[r²SCAN-L] CuK₅O₄ (space group C2/m, #12): volume = 19.2 Å³ per atom
[DFT-PBEsol] ordered In₀.₈Al₀.₂Sb₀.₈As₀.₂ (space group Imm2, #44): Debye temperature derived from elastic moduli = 213.2 K